Calculated properties

| Compound | Symmetry | System | Functional | Remark | Result |
|---|---|---|---|---|---|
| bixbyite indium oxide | - | interstitial Cr atom, at the allowed chemical potentials that minimize its formation energy | r2SCAN with HSE06 band edges | further charges may be stable | defect formation energy of the +4 charge state for EF at the valence band edge -5.14 eV; defect formation energy of the +3 charge state for EF at the valence band edge -4.83 eV |
| CaAuGaAl2 | I4mm | - | DFT-r2SCAN | - | EFG tensor eigenvalue Vzz for Au -16.2 ×10²¹ V/m²; η of the EFG at Au 0.00 |
| VNi2Pd6 | C2/m | - | r2SCAN + SOC | - | V orbital moment for magnetization along the b axis 0.015 μ_B; V orbital moment for magnetization along [0.09 0 1] -0.009 μ_B; Ni orbital moment for magnetization along [0.09 0 1] 0.074 μ_B |
| Al2TeSe2 | I41md | - | DFT-r2SCAN | signs depend on the cell's orientation | frequency-doubling coefficient d33 4.41 pm/V; frequency-doubling coefficient d31 -0.90 pm/V |
| low quartz (silica) | - | N-vacancy pair (N(O)–v(O)) | DFT-HSE06 | N_O–v_O(+1) is lower with its parts further apart; N_O–v_O(0) is lower with its parts further apart | metastable (+/0) level relative to the valence band maximum 3.87 eV; metastable (+/0) level's depth below the conduction band minimum 3.94 eV |
| RbCl2F8 | C2/m | - | DFT-r2SCAN | - | heat of formation -1.10 eV per atom |
| Sc2RhPt | P4/mmm | - | DFT-r2SCAN | - | EFG tensor eigenvalue Vzz for Rh 0.67 ×10²¹ V/m² |
| platinum tin oxide PtSnO4 | I4_1md | - | DFT-r2SCAN | - | root-mean-square displacement of platinum along the c axis at 298 K 0.042 angstrom; square root of the mean-square displacement (MSD) of Pt along an axis normal to c at 298 K 0.048 angstrom; root-mean-square displacement of tin along the c axis at 298 K 0.047 angstrom; square root of the mean-square displacement (MSD) of Sn along an axis normal to c at 298 K 0.057 angstrom; root-mean-square displacement of oxygen along the c axis at 298 K 0.058 angstrom; square root of the mean-square displacement (MSD) of O along an axis normal to c at 298 K 0.089 angstrom |
| amorphous Sc1O1.29N0.14 on monolayer MoS2 | - | - | DFT-r2SCAN | a learned potential made the glass; this method failed its lab check | insulator density 3.642 g/cm³; high-frequency dielectric constant of the insulator 4.440 |
| cubic Sr3SnO(100)/cubic Sc4C3(100) interface | - | - | r2SCAN+rVV10 | - | interface dipole 0.10 eV |
| amorphous Al50N50 | - | Se at the Al position, average over sites | DFT-HSE06 | this method failed its lab check in oxides; a learned potential made the glass; the carrier often lies away from the defect | (3+/+) level relative to the valence band maximum 0.39 eV; (3+/+) level's depth below the conduction band minimum 3.12 eV |
| amorphous Sb26Se74 | - | - | r2SCAN+rVV10 | - | average Born effective charge of Sb 2.78 e; average Born effective charge of Se -0.98 e |
| gamma-germanium nitride | Fd-3m | native Ge interstitial, Δμ from equilibrium with the host's decomposition products | r2SCAN with HSE06 band edges | further charges may be stable | defect formation energy of the +4 charge state for EF at the valence band edge 0.23 eV; defect formation energy of the +3 charge state for EF at the valence band edge 2.39 eV; defect formation energy of the +2 charge state for EF at the valence band edge 3.08 eV |
| lanthanum ytterbium osmium silicide LaYbOs2Si2 | P4mm | - | DFT-r2SCAN | - | EFG tensor eigenvalue Vzz for Os 22.4 ×10²¹ V/m²; η of the EFG at Os 0.15 |
| intermetallic Mg4CuAu2 | R-3m | 197Au Mössbauer effect | DFT-r2SCAN | - | nuclear quadrupole splitting of Au 0.16 mm/s; EFG tensor eigenvalue Vzz for Au 1.50 ×10²¹ V/m²; η of the EFG at Au 0.00 |
| Al11O15N | P1 | S at the N position, at the allowed chemical potentials that minimize its formation energy | r2SCAN with HSE06 band edges | further charges may be stable | defect formation energy E^f for a mid-gap Fermi level 1.79 eV |
| C14H17N3O4 | P-1 | - | r2SCAN+rVV10 shifted to the HSE06 gap | - | Abbe no. 8.0 |
| YTiSi2O7 | C2 | - | r2SCAN+U | - | root-mean-square displacement of Y along one axis at 298 K 0.071 angstrom; root-mean-square displacement of Ti along one axis at 298 K 0.065 angstrom; root-mean-square displacement of Si along one axis at 298 K 0.061 angstrom; root-mean-square displacement of O along one axis at 298 K 0.083 angstrom |
| Y2CuO4 | Cmce | - | DFT-r2SCAN | - | lowest magnon velocity 1.2 km/s |
| ZnTiF6 | R-3 | Nb on Ti's site, in the growth that favours it most | r2SCAN with HSE06 band edges | further charges may be stable | defect formation energy of the +1 charge state for EF at the valence band edge -5.26 eV; defect formation energy of the 0 charge state for EF at the valence band edge 0.26 eV |
| MgCdGe2As4 | I-4 | As vacancy | DFT-HSE06 | - | (+/0) level relative to the valence band maximum 0.36 eV; (+/0) level's depth below the conduction band minimum 0.75 eV; (0/-) level relative to the valence band maximum 0.41 eV; (0/-) level's depth below the conduction band minimum 0.70 eV |
| kagome CoSn | - | - | DFT-r2SCAN | - | plasma frequency 2.75 eV; vF,rms 3.15 ×10⁵ m/s; product of electrical resistivity ρ and carrier mean free path λ 23.4 ×10⁻¹⁶ Ω m²; minimum plasma frequency 2.49 eV; highest plasma frequency ωp in any direction 3.21 eV; electrical resistivity times electron mean free path (ρ·λ) for transport along the best axis 19.4 ×10⁻¹⁶ Ω m² |
| intermetallic Ca2AuIn | P4/mmm | 197Au Mössbauer effect | DFT-r2SCAN | - | nuclear quadrupole splitting of Au -0.16 mm/s; EFG tensor eigenvalue Vzz for Au -1.54 ×10²¹ V/m²; η of the EFG at Au 0.00 |
| monoclinic zirconia | - | N-Sr pair (N(O)–Sr(Zr)) | DFT-r2SCAN | - | relative energy of the most stable configuration found at 4.63 Å separation (q = -3, closest pair set to zero) -0.34 eV; relative energy of the most stable configuration found at 4.94 Å separation (q = -3, closest pair set to zero) -0.42 eV |